Calculated properties

Crystal  Space group  Theory  Formation energy [eV per atom]  observed
MgZnO2  P3m1  DFT-r2SCAN  -2.25  -
LuWO4  P2/c  DFT-HSE06  -2.73  -
orthorhombic Fe7Ge4  Cmcm, orthorhombic  DFT-r2SCAN  0.03  -
tetragonal TbScTe  P4/nmm, tetragonal  DFT-PBEsol  -0.96  -
tetragonal Sc4ZnS2  I4/mmm, tetragonal  DFT-r2SCAN  -1.29  -
tetragonal divanadium pentoxide  P4/n, tetragonal  DFT-r2SCAN  -2.48  V2O5 (Pmmn): formation enthalpy -370.6 kcal/mol (298.15 K)
cubic In3O4  Fd-3m, cubic  DFT-r2SCAN  -1.65  -
orthorhombic SrCa2CdO4  Cmmm, orthorhombic  DFT-r2SCAN  -2.65  -